When triclinic C6H16Cu2N2O12 in P-1, triclinic (at 1 GPa) is calculated with rVV10, the wavenumber of the lowest-lying optical phonon at the Brillouin zone centre (negative if imaginary) is 54.57 1/cm.
We ran PBEsol on orthorhombic Mn3Al2Sn in Cmmm, orthorhombic and found that its wavenumber of the lowest-lying optical phonon at the Brillouin zone centre (negative if imaginary) is 150.9 1/cm.
When C2H8IN in C2/m is calculated with PET-OMAD-S+D3(BJ) (machine-learned potential), the wavenumber of the lowest-lying optical phonon at the Brillouin zone centre (negative if imaginary) is 44.79 1/cm.
When rhombohedral ZnBi2Te in R3m, rhombohedral is calculated with PBEsol+D3, the wavenumber of the lowest-lying optical phonon at the Brillouin zone centre (negative if imaginary) is 27.11 1/cm.